Within B3LYP-D4/C-PCM, the first transition state in the aqueous cleavage of the Si-O bond of SiF3-OSi(OH)2F (a cluster model of SiO2) by acid hydrolysis with H3O⁺ (3 further explicit waters, etchant at 1 mol/L, associative path; at this point: Si-O forms and H transfer) is found to have a Si-O distance (bond to the leaving group) of 1.603 Å, a magnitude of the imaginary frequency of 156 cm-1, a Si-O distance (forming bond) of 2.194 Å and an angle between the forming bond and the bond to the leaving group of 84 degrees. Within ωB97M-V//ωB97X-D3(BJ), the gas-phase dissociation SbH3⁺ → SbH2⁺ + H (remark: not checked against measurements) is found to have a dissociation energy at 0 K of 2.14 eV. Within r2SCAN+rVV10, the band of the Si-O stretch of OH bonded to Hf and Si (mixed with the motion of the slab's own bonds; one mode per cell) at the reacting site after the step O-HfCl3* + N2H4 → O-HfCl2(NHNH2)* + HCl (earlier: HfCl4 binds at O-H and loses Cl as HCl) on α-cristobalite SiO2(101) with 4.9 single silanols per nm² (1.6 nm² cell) (remark: the product may have lower forms) is found to have a mean length of the stretching bonds of 1.670 Å, a Cartesian force constant between the bond's two atoms (along the bond) of 19.5 eV/Å² and a share of the named motion in the band of 64 %. transfer of PF2 from adsorbed Mo(PF2) to the Mo(110) surface, leaving a Mo adatom was studied in optB88-vdW//rev-vdW-DF2 (remark: the same calculation in rev-vdW-DF2 missed its lab check; the saddle has no imaginary mode on a rigid slab), where its activation barrier from the adsorbed reactant equals 0.14 eV. Within harmonic transition-state theory on RPBE//rev-vdW-DF2, C2H5* → CH3CH* + H* on Rh(111) is found to have a log10 of the forward rate constant in s⁻¹ (200 °C) of 8.9, a log10 of the forward rate constant in s⁻¹ (300 °C) of 9.5, a log10 of the forward rate constant in s⁻¹ (400 °C) of 10.0 and a log10 of the backward rate constant in s⁻¹ (300 °C, per site at unit coverages) of 7.0. the reaction SF2Br(g) → SFBr(g) + F(g) was studied in PBE0-D3(BJ)//ωB97X-D3(BJ) (remark: not checked against measurements), where its bond dissociation energy at 0 K equals 2.20 eV. Within transition-state theory on HSE06-D3(BJ)//r2SCAN+rVV10, tetrakis(dimethylamido)hafnium adsorbed on a full inhibitor layer of benzotriazole (bound by benzotriazole + NH2* → C6H4N3* + NH3; 3.4 per nm²) on non-crystalline Si3N4 with 4.3 surface NH2 and 4.3 surface NH per square nanometer (1.16 nm² supercell) (remark: not checked against measurements; one patch of a glass that a learned potential made; the slab has a lower form; with estimated vibrations) is found to have a log10 of the rate constant of molecular desorption in s⁻¹ (150 °C) of 11.5 and a log10 of the rate constant of molecular desorption in s⁻¹ (250 °C) of 13.0. The reaction N-AlEt2* + NH3 → N-AlEt(NH2)* + C2H6 (co-reactant's ligand exchange; following N-H* + AlEt3 → N-AlEt2* + C2H6; the grafted Al is bonded to one N and one NH2 of the surface) on NH2- and H-covered AlN(10-10), each outermost Al bearing one NH2 and each outermost N one H (0.93 nm² surface cell) was studied in transition-state theory on ωB97M-V//r2SCAN+rVV10 (remark: r2SCAN+rVV10 missed its lab check on barriers; a higher saddle may lie on the way), where its log10 of the rate of crossing the barrier in s⁻¹ (from the gas at 1 Torr, per free site, 100 °C) equals -13.2, its log10 of the rate of crossing the barrier in s⁻¹ (from the gas at 1 Torr, per free site, 200 °C) equals -9.9, its log10 of the rate of crossing the barrier in s⁻¹ (from the gas at 1 Torr, per free site, 300 °C) equals -7.8, its log10 of the rate of crossing the barrier in s⁻¹ (from the gas at 1 Torr, per free site, 400 °C) equals -6.3, its log10 of the rate constant of crossing the barrier in s⁻¹ (from the adsorbed state, 100 °C) equals -8.0 and its log10 of the rate constant of crossing the barrier in s⁻¹ (from the adsorbed state, 200 °C) equals -3.8. Within r2SCAN+rVV10, the reaction Ru(EtCp)2 → C14H17Ru* + H* (by C-H scission; Ru(EtCp)2 = bis(ethylcyclopentadienyl)ruthenium) at a full inhibitor layer of acetic acid (bound by AcOH → C2H3O2* + ½ H2; 6.8 per nm²) on bare Co(0001) (1.47 nm² cell) (remark: an unconfirmed saddle; the inhibitors move aside, over an unknown barrier) is found to have a Bader charge of the reacting C atom at the transition state of -0.20 e and a Bader charge of the reacting H atom at the transition state of -0.20 e. Within HISS, one added water molecule (whole or as two hydroxyls) in amorphous InGaZnO4 of low density (5.24 g/cm³) (at a site beside a void where it rests at charge 0 as two hydroxyls, with O bonded to Zn at 2.04 Å, In at 2.15 Å, In at 2.61 Å, and O bonded to Zn at 1.90 Å, Zn at 2.00 Å, Fermi level at the conduction band minimum, against water vapour) (remark: a learned potential made the glass; not checked against measurements, and a related check on crystals missed; without dispersion; one site in one model) is found to have a formation energy (charge 0) of -1.38 eV. gaseous CH3SiClSiCl2CH3 was studied in ωB97M-V//ωB97X-D3(BJ) (remark: not checked against measurements), where its adiabatic electron affinity equals 2.40 eV. aqueous-phase Ge–H bond cleavage by H2O in a Ge(GeH3)2(OH)–H cluster representing germanium (+3 explicit H2O, pure H2O, direct, no adduct) was studied in ωB97M-V/C-PCM//B3LYP-D4 (remark: this method missed its lab check), where its Gibbs energy of the reactant complex relative to the separated reactants (25 °C) equals 22.2 kJ/mol, its Gibbs energy of the transition state relative to the separated reactants (Ge-O forms, Ge-H breaks and 3 H transfers, 25 °C) equals 175.6 kJ/mol and its Gibbs energy of the product complex relative to the separated reactants (25 °C) equals 3.8 kJ/mol. Within optB88-vdW//rev-vdW-DF2, CH2C(CH2)CHO* → CH2C(CH2)CO* + H* on Ru(0001) (remark: the same calculation in rev-vdW-DF2 missed its lab check) is found to have an activation barrier from the adsorbed reactant of 0.41 eV. Tricarbonyl(2,3-dimethylbutadiene)ruthenium adsorbed on bare (110) face of tungsten (lateral cell area 1.13 nm², under 10 Pa of gas) was studied in transition-state theory on rev-vdW-DF2//r2SCAN+rVV10 (remark: this method missed its lab check on desorption), where its log10 of the equilibrium fractional coverage by the intact molecule, ignoring reactions (250 °C) equals 0.0. Within rev-vdW-DF2//PBE0-D3(BJ), the gas-phase reaction BH2I → BI + H2 (remark: not checked against measurements) is found to have a reaction enthalpy at 298 K of 276.5 kJ/mol. Within TASK on r2SCAN+rVV10 geometries, As-substituted 2H-WSe2 (P63/mmc, 1% of Se replaced, N_As = 3.2×10²⁰ cm⁻³) (bulk layered structure, periodically repeated neutral impurities, r2SCAN+rVV10 lattice of the pure host, spin-orbit coupling not included) (remark: the same calculation in HSE06 missed its lab check) is found to have an optical effective mass (undoped host with as many holes in rigid bands) of 0.819 m_e and a unscreened plasma energy (undoped host with as many holes in rigid bands) of 0.737 eV. MeOH adsorbed on Si(100)-(2×1), with one H on each dimer atom (associative (non-dissociative) adsorption at 0.85 nm⁻²) was studied in ωB97M-V//r2SCAN+rVV10 (remark: not checked against measurements), where its adsorption energy (negative if bound) equals -0.34 eV. Within r2SCAN+rVV10//rev-vdW-DF2, the dissociation of SiHN(C(CH3)(NCH(CH3)2))(CH(CH3)2)* into SiN(C(CH3)(NCH(CH3)2))(CH(CH3)2)* and H* on Ni/Si-terminated NiSi(111) (remark: not checked against measurements; the surface itself rearranges) is found to have a reaction energy (each species adsorbed separately) of -0.88 eV. Within scalar-relativistic r2SCAN, a free pair of neutral zinc and lutetium atoms (lowest electronic state found, relative to the separated-atom limit) (remark: not checked against measurements) is found to have an interaction energy (1.4 Å apart) of 26.48 eV, an interaction energy (1.5 Å apart) of 17.72 eV, an interaction energy (1.6 Å apart) of 12.03 eV, an interaction energy (1.8 Å apart) of 5.666 eV, an interaction energy (2 Å apart) of 2.644 eV and an interaction energy (2.2 Å apart) of 1.102 eV. Within HSE06, a Ga vacancy with added 2 H near the interface of amorphous SiO2 on amorphous InGaZnO4 (2.6 Å into the amorphous InGaZnO4 from interface 1) (remark: one site in one model; one charge is only metastable; the glass itself may hold the carrier; includes a wider rearrangement of the stack; this method missed its lab check) is found to have a transition level above valence band of amorphous InGaZnO4 (+2/+1) of -0.55 eV. The initial uptake of MoCl5 after the inhibitor butylphosphonic acid (100 Pa; a layer with a one-molecule gap in each cell wherever it stays) on (100)-oriented Si substrate (2×1, every dimer atom bonded to one H) relative to an amorphous SiO2 substrate (4.1 OH/nm²) (precursor pressure of 10 Pa) was studied in transition-state theory on optB88-vdW//r2SCAN+rVV10 (no better than guessing on published processes) (remark: r2SCAN+rVV10 missed its lab check on sticking probabilities; first steps on ideal surfaces, not a film's selectivity; one patch of a glass that a learned potential made; the slab has a lower form; this approach missed its lab check on selectivity), where its log10 of the uptake rate on H-terminated Si over that on SiO2 (250 °C) equals -4.0, its log10 of the uptake rate on H-terminated Si over that on SiO2 (400 °C) equals -4.0 and its log10 of the uptake rate on H-terminated Si over that on SiO2 (550 °C) equals -3.9. Within r2SCAN on r2SCAN+rVV10 geometries, a Pca2_1 HfO2 (110) slab in vacuum (8 cation layers) (polar axis along c, 3 NH3 adsorbed on each surface per 36 Å² cell) (remark: not checked against measurements) is found to have a surface energy (mean of both faces, relative to the crystal and free NH3 at 0 K) of 0.30 J/m², an energy relative to the bulk monoclinic (P21/c) phase and free NH3 at 0 K of 146.6 meV per cation, an energy of the crystal that it was cut from relative to the bulk monoclinic (P21/c) phase of 61.7 meV per cation and an energy change from the bare film (per NH3 taken up, negative if favorable) of -1.157 eV. Within r2SCAN + spin-orbit coupling + Boltzmann transport with a constant relaxation time, Sr3Al2Ge2 (space group #71) (crystal structure from r²SCAN, cell edges a, b, c in order of increasing length) (remark: the same calculation in r2SCAN missed its lab check on Hall coefficients for a constant mean free path; so anisotropic that a polycrystal's value can lie far from the mean) is found to have an ordinary weak-field Hall coefficient at 295 K (negative if electron-like) (field along a) of 7.72 ×10⁻¹⁰ m³/C, an ordinary weak-field Hall coefficient at 295 K (negative if electron-like) (field along b) of 0.938 ×10⁻¹⁰ m³/C, an ordinary weak-field Hall coefficient at 295 K (negative if electron-like) (field along c) of 5.77 ×10⁻¹⁰ m³/C and an ordinary weak-field Hall coefficient at 295 K (negative if electron-like) (averaged over directions) of 4.81 ×10⁻¹⁰ m³/C. Li migration by the interstitial mechanism in β-Ga2O3 (space group C2/m) (path: the lowest for long-range travel along one line, charge +1) was studied in HSE06 (remark: not checked against measurements), where its migration barrier equals 0.35 eV, its migration volume (positive if pressure raises the barrier) equals 0.8 Å³, its slope of the migration barrier with tensile biaxial strain in the (001) plane equals -35 meV/% and its slope of the migration barrier with tensile strain under uniaxial stress along [100] equals -16 meV/%.